Simulation summary

With BLYP, we obtain for La5Ge3 [P63/mcm, No. 193] an enthalpy of formation of -0.68 eV per atom.
Measurements on PbSO4 (Pnma) find a formation enthalpy of -219.9 kcal/mol (BaSO4 type, 298 K). With HSE, we obtain for anglesite (PbSO4) [Pnma] an enthalpy of formation of -1.48 eV per atom.